DFT results

Calculations on CaScAl₄ (space group F-43m) with r²SCAN yield an absorption of a small sphere in water (400 to 700 nm) of 12 μm²/μm³ and an absorption of a small sphere in water (700 to 1350 nm) of 6.1 μm²/μm³.
Calculations on ScSnO2 (space group R-3m) with r²SCAN yield a resistivity times mean free path along worst axis of 567 ×10⁻¹⁶ Ω m².